Q: What does PBEsol give for CoRhSr2Si2 (P-4m2, tetragonal) (under biaxial strain of +3.6% in the (001) plane) (remark: doubtful)?
A: The E_strain is 22.94 meV/atom.

Task: estimate the HSE06 result for Cd4Sn3S2Te5 (Cm) (on the lattice of Pb4Sn3S2Te5).
Answer: calculated electronic band gap 0.72 eV

Task: estimate the HSE06 result for KGe6 (Cmcm).
Answer: heat of formation 0.01 eV per atom

Task: estimate the rev-vdW-DF2 result for Pt3Zr2SSe9 (Cm, monoclinic).
Answer: V/N 22.4 Å³ per atom

Q: What does PBEsol give for K2LiGaF6 (Fm-3m) (at 2.5 GPa)?
A: The calculated direct gap Eg,dir is 6.556 eV.

Task: estimate the PBEsol result for GaMn2AgSe4 (I-42m, tetragonal) (remark: not the ground state).
Answer: total magnetic moment per atom 1.25 μB/atom

Q: What does PBEsol give for GaNi5As (P4/mmm, tetragonal)?
A: The elastic constant C33 is 272.6 GPa, the elastic constant C44 is 112.5 GPa, the Hill-averaged Poisson ratio is 0.309, the longitudinal sound velocity vl (polycrystalline) is 5.921 km s⁻¹, the S-wave velocity of the polycrystalline material is 3.114 km s⁻¹ and the elastic-constant Debye temperature TD is 455.5 K.

Task: estimate the HSE06 result for Zn4SSePo2 (I-42m, tetragonal) (under uniaxial strain of +1% in the [110] direction).
Answer: V/N 26.5 Å³ per atom

Task: estimate the r²SCAN result for NbLi3S2Se2 (Cmm2, orthorhombic) (under biaxial strain of +1.6% in the (100) plane).
Answer: V/N 29.6 Å³ per atom

Q: What does r²SCAN give for Al3GaInY2As7 (Cm, monoclinic)?
A: The density ρ is 4.343 g/cc, the average nearest-neighbor distance ⟨dNN⟩ is 2.517 Å, the length of lattice vector a is 18.75 Å, the lattice constant b is 4.166 Å, the cell length c is 10.21 Å and the cell angle beta (conventional cell) is 111.8 °.

Task: estimate the HSE06 result for ordered Mg0.6Hg0.4Se (I-4m2, tetragonal) (under biaxial strain of -0.75% in the (001) plane).
Answer: length of lattice vector a 4.253 Å, cell length c 30.33 Å, density ρ 5.260 g/cc, average nearest-neighbor distance ⟨dNN⟩ 2.602 Å, minimum first-shell coordination distance d_min of Se 2.572 Å and maximum first-shell Se–neighbour separation r_max 2.666 Å

Q: What does EAM (force field) give for Cu7Ag3 (C2/m, monoclinic) (remark: without LO-TO splitting)?
A: The top zone-centre optical mode is 224 cm-1.

Task: estimate the rev-vdW-DF2 result for In2GaSe2S (P3m1) (+2.4% shear strain between [1-100] and [0001]).
Answer: direction-averaged hole mass mh (harmonic mean) 0.122 m₀, E_strain 0.528 meV/atom and shear stress τ 0.271 GPa

Task: estimate the r²SCAN result for Hg4CdSeTe4 (Imm2, orthorhombic).
Answer: length of lattice vector a 4.616 Å, lattice constant b 4.617 Å, cell length c 32.20 Å, density ρ 7.279 g/cc and average nearest-neighbor distance ⟨dNN⟩ 2.803 Å

Task: estimate the r²SCAN result for IrCuAl2 (Cmme) (-0.8% uniaxial strain along [010]).
Answer: density of states within about 0.2 eV of the Fermi energy 0.077 states/eV per atom, E_strain 0.825 meV/atom and uniaxial stress (+ tensile, − compressive) -2.516 GPa

Task: estimate the PET-OMat-S (machine-learned potential) result for VCsBr6 (F-43m, cubic).
Answer: heat of formation -1.11 eV per atom